Computed values

## amorphous GeS2 network, reaction S-S + HBr → S-Br + H-S of one molecule with one S-S bond, at one 2.06 Å bond picked for a low product, with the attacked S bonded to 1 S and 1 Ge, and the leaving S to 1 S and 1 Ge at an angle of 114° to the bond
rev-vdW-DF2 on r2SCAN+rVV10 geometries results
remark: the same calculation in r2SCAN+rVV10 missed its lab check on reaction energies; a learned potential made the glass
overall reaction energy from the free gas molecule and guest-free glass to the product (negative if downhill): -0.61 eV

## aqueous-phase scission of the Si-N linkage of the cluster Si(OH)2F-NHSiH3 (model for Si3N4) by HO2⁻, keeping the anion's O-O bond unbroken, plus 3 explicit H2O, etchant conc. 1 M, proceeding associatively
DLPNO-CCSD(T)/CBS//B3LYP-D4 plus ωB97M-V/SMD solvation results
remark: this method missed its lab check; in ωB97M-V/SMD it lies below a neighboring minimum, so is no barrier from that side
free energy of the hydrogen-transfer transition state TS2 with respect to the isolated reactants at 25 °C: 9.8 kJ/mol

## single W adatom on 1.5%-biaxially-tensile-strained monolayer WS2
rev-vdW-DF2 results
remark: the same calculation in r2SCAN+rVV10 missed its lab check on metal adatoms; a closer site of lower spin may have been missed; the adatom is metastable, as it's lower once it enters or rearranges the surface
adsorption energy relative to the free atom (negative = bound): -1.707 eV

## Ir(Me-amd)(CO)2 adsorbed on Ir(111) precovered with 5.6 NH per nm², 1.61 nm² cell, Me-amd: N,N'-dimethylacetamidinate
RPBE//rev-vdW-DF2 results
remark: the same calculation in rev-vdW-DF2 missed its lab check on clean surfaces; the layer has a lower arrangement that the search missed; the search may have missed a lower arrangement of the layer
adsorption energy (negative values indicate binding): 0.50 eV

## W at the coincidence interface of Cu(111) with Ta-terminated trigonal Ta2N(0001), substituting on the most compressed Cu site, one solute atom per 0.72 nm², matched at 13:9 surface cells, rotated by 13.9°, Ta2N strained by -1.2% and -1.2%
r²SCAN results
remark: not checked against measurements; an idealized interface, with no sites tried inside the Ta2N; the solute relaxes over 1 Å off that site
ΔE_seg (bulk Cu substitutional reference, negative = exothermic segregation): -0.58 eV

## bare Ge(100), with buckled dimers (p(2×2)), O atom (bonded to C, and to Ge of the surface) of intact adsorbed acetone, coverage 0.78 per nm²
PBEsol ΔSCF on r2SCAN+rVV10 geometries results
binding energy Eb of the oxygen 1s level with respect to the vacuum level of the surface without adsorbates (calibrated to one measured line): 535.24 eV

## bixbyite diindium trioxide, defect pair of Si at the In position and Al at the In position, lowest formation energy configuration for each q
HSE06 results
remark: not checked against measurements
lowest principal elastic dipole moment at charge +1 and EF = Ev (positive sign: defect expands the lattice): -24.9 eV
intermediate principal double-force moment of the defect (elastic dipole, positive = expansive), charge +1, Fermi level at the top of the valence band: -21.2 eV
P1 in the +1 charge state for EF = Ev (elastic dipole principal values ordered P1 ≥ P2 ≥ P3, positive for dilatation of the crystal): -11.2 eV

## titanium (Ti) (P6_3/mmc), freestanding nanowire (growth direction [2-1-10], diameter 1.03 nm), 14 atoms/cell
r²SCAN results
remark: a lower magnetic state may have been missed; magnetic here, unlike the bulk, perhaps spuriously
maximum atomic magnetic moment: 1.18 μ_B
lowest signed atom-resolved magnetic moment (positive along the largest moment): -0.98 μ_B
sum of local magnetic moments per 14-atom cell: 3.65 μ_B

## h-BN (P63/mmc), B on N's site next to C on N's site, at the measured lattice, charge +3, atom: N with 4 B at 1.54 to 1.58 Å, 1.5 Å from the defect
r2SCAN ΔSCF results
remark: such values missed their lab check
ΔBE(N 1s) vs. defect-free bulk: 4.43 eV
initial-state component of the nitrogen 1s XPS chemical shift, referenced to the defect-free host: 4.63 eV
ΔEB(N 1s) due to final-state effects (vs. the pristine host): -0.20 eV

## SiO2 (amorphous, dried, strained and exposed Si, free OH: 1.4/nm²), N atom (in C2H8NSi; bonded to 2 C and Si) of reacted SiH3(NMe2) (split into C2H8NSi (on O) and H (on Si)), adsorbate coverage of 0.69 per nm²
r2SCAN ΔSCF on r2SCAN+rVV10 geometries results
remark: its lab check passed, but had no case like this; one small patch, and a learned potential made the glass; the surface is metastable, as it has a lower form; other products may be lower
binding energy Eb of the nitrogen 1s level with respect to the vacuum level of the surface without adsorbates (calibrated to one measured line): 404.31 eV

## bond scission in (CH3)2NNH2* to give N(CH3)2* and NH2* on Ru(0001) with a pre-existing PF3 adlayer of density 2.9 nm⁻², slab area 1.02 × 10⁻¹⁴ cm² per cell
RPBE//rev-vdW-DF2 results
remark: any barrier to entering the layer is left out
transition-state energy referenced to the vapour-phase reactant: -0.10 eV

## MgZn3Se4 (P-43m), Ru at the Mg position, ordered alloy, elemental reference states for all atomic chemical potentials
rev-vdW-DF2 with HSE06 band edges results
remark: not checked against measurements
ΔHf (EF = E_VBM + Eg/2): 4.59 eV
lowest-formation-energy charge state at midgap: 1 e

## SiH3CH3(a) → SiH2CH3(a) + H(a) on Si-terminated NbSi2(10-12) predosed to a coverage of 6.5 Br atoms/nm², slab area 1.53 × 10⁻¹⁴ cm² per cell
rev-vdW-DF2 results
remark: not checked against measurements; the surface itself rearranges; an adsorbed state may be short-lived
reaction energy E_rxn, non-interacting separate adsorbates: -0.14 eV

## a Si vacancy with added H near the interface of HfO2/SiO2 on Si0.75Ge0.25(001) strained to Si, 3.1 Å into the Si0.75Ge0.25 from interface 1, the upper (001) face of Si0.75Ge0.25 against SiO2
HSE06 results
remark: one site in one model; a nearby site is lower; a lower state of another sort isn't counted; not checked against measurements
H binding energy at fixed charge state q = -1 (free-atom reference, positive = bound): 3.19 eV

## molybdenum mononitride (MoN) (Pnma), boron trapped by the molybdenum vacancy, B in 3-fold N coordination
r²SCAN results
remark: not checked against measurements
binding energy Eb between the vacancy and the B interstitial (zero-point vibrations omitted, positive if binding is favourable): 2.64 eV
E_bind(B_i–vacancy) incl. ZPE (attraction positive): 2.63 eV

## m-zirconium(IV) oxide, defect pair of Nb at the Zr position and N at the O position, lowest formation energy configuration for each q
HSE06 results
remark: the pair may not be bound; the supercell may bias an open shell's anisotropy; not checked against measurements
lowest principal elastic dipole moment at charge -2 and EF = Ev (positive sign: defect expands the lattice): -1.0 eV
intermediate principal double-force moment of the defect (elastic dipole, positive = expansive), charge -2, Fermi level at the top of the valence band: 2.2 eV
P1 in the -2 charge state for EF = Ev (elastic dipole principal values ordered P1 ≥ P2 ≥ P3, positive for dilatation of the crystal): 10.1 eV

## titanium trialuminide (TiAl3) (I4/mmm), tI8 D0₂₂, shear loading on (010) toward [100], all other stresses relaxed
r²SCAN results
frequency of the softest non-translational phonon mode in a small supercell under 21% shear strain (negative values denote imaginary modes): 2.30 THz

## Br_ad on the Al-terminated Al3Ta(110) slab already carrying 9.3 C adatoms per nm², slab area 1.4 × 10⁻¹⁴ cm² per cell
RPBE//rev-vdW-DF2 results
remark: the same calculation in rev-vdW-DF2 missed its lab check on clean surfaces; the surface itself rearranges; the layer has a lower arrangement that the search missed; the search may have missed a lower arrangement of the layer; may include a further rebuilding of the surface
adsorption energy (negative values indicate binding): -3.81 eV

## beta-Ga2O3 (010) (clean surface), surface Ga atom (bonded to 3 O, and to F of the adsorbate; 0.1 Å below the adsorbate-free surface's top heavy atom; one of 3 alike) beside reacted NF3 (split into NO (with O from the slab, with no bond to the surface) and 3 × F (on Ga)), adsorbate coverage of 0.73 per nm²
PBEsol ΔSCF on r2SCAN+rVV10 geometries results
remark: its lab check passed, but had no case like this; the surface is metastable, as it has a lower form; its calibration, in a metal, may not carry over; other products may be lower
binding energy Eb of the gallium 2p3/2 level with respect to the vacuum level of the surface without adsorbates (calibrated to one measured line): 1123.28 eV

## a-InZnO (In:Zn = 1:3), O atom (bonded to 2 In and 2 Zn; 2.66 Å from the defect) at an O vacancy with one H 3.4 Å away (charge -1; as H on metal; the missing O was bonded to 4 Zn; the metals nearest to the vacant site are In at 1.8 Å, Zn at 1.9 Å, Zn at 1.9 Å, Zn at 2.7 Å and Zn at 3.1 Å)
HSE06 on r2SCAN geometries results
remark: such values missed their lab check; a learned potential made the glass; it may ionize in a larger cell; metals trap two of the electrons, and in HSE06 such forms are almost never as stable as charge +1; the sign means little, as η is near 1
¹⁷O quadrupole coupling constant (C_Q): 2.24 MHz

## (110) face of AlAs, otherwise bare, reaction CH3* + H* → CH4(g) (recombinative desorption) at two top atoms that face each other across a trough (Al-CH3 and As-H), simulation box cross-sectional area: 1.36 nm2
HSE06-D3(BJ)//r2SCAN+rVV10 results
remark: its k-points omit Γ, so the gap may be too wide
position of the reacted slab's lowest empty electronic state relative to E_vac after release of any product gas: -3.80 eV

## amorphous InGaZnO4 (cooled at 270 K/ps), O atom (bonded to 1 In and 2 Ga; 3.46 Å from the defect) at interstitial H (charge +1; as a hydroxyl; nearest metals Zn at 2.3 Å, Zn at 2.5 Å, Ga at 2.7 Å, Ga at 3.0 Å and In at 3.0 Å)
LAK on r2SCAN geometries results
remark: such values missed their lab check; a learned potential made the glass
¹⁷O quadrupole coupling constant (C_Q): 4.68 MHz

## non-polar orthorhombic Pbcn phase of HfO2 doped with strontium on 3.12% of the cation sites, with compensating vacancies on 1.56% and uncompensated vacancies on 1.56% of the O sites, fully relaxed, single Hf31SrO62 SQS
HSE06 on r2SCAN+rVV10 geometries results
remark: not checked against measurements
HOMO offset relative to the polar orthorhombic Pca2_1 phase, with levels aligned at the anions: -0.18 eV
CBM relative to the polar Pca21 phase's CBM, anion-aligned: -0.35 eV

## the reaction SiCl2N(C(CH3)(NCH(CH3)2))(CH(CH3)2)* → SiClN(C(CH3)(NCH(CH3)2))(CH(CH3)2)* + Cl* on Ni/Si-terminated NiSi(010) (axes b < a < c)
RPBE//rev-vdW-DF2 results
remark: may include a sideways shift of the top layer, which this method favours
activation barrier relative to the adsorbed reactant: 0.21 eV

## interstitial H in the subsurface region of the Mo/Si-terminated tetragonal MoSi2(110) surface, 1.9 hydrogen atoms per nm², in the most stable of the sites lying up to 2.15 Å under the surface
rev-vdW-DF2 results
largest shift in a host atom's position: 0.52 Å
host-lattice distortion energy E_dist: 0.51 eV

## monoclinic HfO2 (P21/c), C on O's site next to a vacancy of O, on the O site with 4 Hf neighbours at a mean 2.20 Å and the O site with 3 Hf neighbours at a mean 2.08 Å, net spin 0 μB at charge +2 and 1 μB at charge +1, in a metastable form at charge +1
r²SCAN results
remark: it has rearranged away from the named sites; one charge is never the lowest (negative U); such values missed their lab check
lattice relaxation energy in charge state +2, starting from the relaxed structure of charge state +1: 1.32 eV

## three-step CpNi(allyl)/O2/H2 thermal ALD process for Ni on a Ni(111) surface, doses: 10 Pa for 2 s then 100 Pa for 10 s then 100 Pa for 10 s, with 5 s purges
a mean-field microkinetic model on optB88-vdW//rev-vdW-DF2 (worse than guessing on published processes) results
remark: this model missed its lab check; the model has no sink for the precursor's carbon, so any that stays limits growth; self-limited growth
net per-cycle Ni growth at 300 °C: 2.1 atoms/nm²
net per-cycle Ni growth at 400 °C: 2.1 atoms/nm²

## pristine anatase TiO2(101), reaction Ti(CH3COO)4* + 4 H* (on O) → Ti vacancy holding 4 H + Ti(CH3COO)4(g) at a top Ti atom (originally bonded to 5 O), periodic surface cell, 1.55 nm² in area
rev-vdW-DF2//r2SCAN+rVV10 results
remark: not checked against measurements; a state may be metastable; the last uptake includes an O atom's return to its site
energy cost of releasing the etch product from the surface into the gas phase: 3.06 eV

## SiH3(NMe2) on the adsorbate-free Re(0001) surface, adsorbed without dissociation, 0.95/nm²
rev-vdW-DF2 results
remark: the same calculation in r2SCAN+rVV10 missed its lab check
E_ads (negative for stable adsorption): -3.17 eV

## trinickel aluminide (Ni3Al) (Pm-3m), Cl_i diffusion
r2SCAN+rVV10 + harmonic transition-state theory on rescaled r2SCAN geometries and vibrations results
remark: not checked against measurements; run without spin, though r2SCAN would give the crystal moments; the small cell strains the interstitial, raising its energy; the small cell strains the saddle, raising its energy; most of the impurity would be trapped at vacancies, so a measured diffusivity would be lower
log₁₀ D (D in m²/s) at 100 °C: -22.4
log₁₀ D (D in m²/s) at 400 °C: -15.2
log₁₀ D (D in m²/s) at 800 °C: -11.9
log₁₀ of the diffusivity prefactor in m²/s at 400 °C: -6.4

## amorphous In-Ga-Zn-O (In:Ga:Zn = 1:3:2), O atom (neighbours Ga at 1.88 Å (which has 5 O), Zn at 1.99 Å (4 O), Ga at 2.09 Å (4 O), In at 2.24 Å (6 O); 3.84 Å from the defect) at interstitial H (charge -1; as H on metal; nearest metals Ga at 1.8 Å, In at 1.9 Å, Ga at 3.1 Å, Ga at 3.3 Å and Ga at 3.3 Å)
r²SCAN results
remark: not checked against measurements; a learned potential made the glass; usually not the lowest form at this charge; includes a lasting rearrangement of the glass; without the cell's charged background, about 0.2 eV higher per unit of positive charge; with the core hole its sign may differ
O 1s binding energy shift in the initial-state approximation, relative to the O mean in the pristine film: 0.10 eV
change in the atom's initial-state O 1s binding energy on introducing the defect: -0.58 eV

## SiO2/Si3N4 interface, N atom (bonded to 2 Si at 1.72 to 1.77 Å and 1 Sb at 2.18 Å; bonded to the added Sb; 5.1 Å into the amorphous Si3N4 from the other interface) at a Si dangling bond (backed by three N) with Sb in place of the Si (charge 0; 6.6 Å into the amorphous Si3N4 from the interface) in a stack
PBEsol ΔSCF on HSE06 geometries results
remark: atoms' shifts narrowly missed their lab check; one small model of the interface
N 1s core-level shift (CLS) referenced to the same atom in the defect-free cell: -0.54 eV
N 1s core-level shift in the initial-state approximation, with respect to the same atom in the absence of the defect: -0.13 eV
core-hole screening contribution to the N 1s shift with respect to the same atom in the absence of the defect: -0.41 eV